formula	space group	functional	remark	formation enthalpy [eV per atom]
Sr2IrAl2	C2/m	MACE-MPA-0 (machine-learned potential)	-	-0.44
Ga3AlPSb3	R3m	r²SCAN+D3(BJ)	doubtful: it includes the strain energy of another functional's geometry	-0.23